Computed values

DFT-PBEsol predicts that TaCo in Pnma has a V/N of 13.9 Å³ per atom.
WC predicts that Au4CoSn2S7 in C2 (remark: not the ground state) has a magnetization M of 0.21 μB per atom.
SevenNet-l3i5 (machine-learned potential) gives In2TiFCl4 in P4/mmm a shear modulus (VRH average) of 9.48 GPa, a Young's modulus E in the Hill approximation of 24.39 GPa, an elastic constant C11 of 24.83 GPa, an elastic constant C12 of 6.29 GPa, an elastic constant C13 of 14.78 GPa and an elastic constant C33 of 80.89 GPa.
DFT-HSE06 predicts that ordered Cd0.25Mg0.75S in I-42m has a calculated bandgap of 3.83 eV.
DFT-r2SCAN gives zinc selenide (ZnSe) in R3m (+1.5% biaxial strain in the (0001) plane, other dimensions held) a hole eff. mass (directional harmonic avg.) of 0.293 m_0, a ΔE vs. the undeformed cell of 4.586 meV/atom and an average in-plane normal stress (+ tensile, − compressive) of 2.206 GPa. Experimentally, unstrained ZnSe (zincblende, F-43m) has a hole mass of 0.6 m_e.
DFT-PBEsol gives C4H7BrAtNS2 in Cc (remark: doubtful: the cell isn't fully relaxed) an electron effective mass m* of 3.56 m_0.
DFT-r2SCAN gives thortveitite-type magnesium pyroarsenate in C2/m (+2% uniaxial strain along [010]) a hole eff. mass (directional harmonic avg.) of 1.440 m_0, a median of the optical transition energies of 11.14 eV, a ΔE vs. the undeformed cell of 1.538 meV/atom and a σ (uniaxial, tension positive) of 2.259 GPa.
DFT (LDA) gives ZrMnPd6 in P4/mmm a magnetization M of 0.51 μB per atom.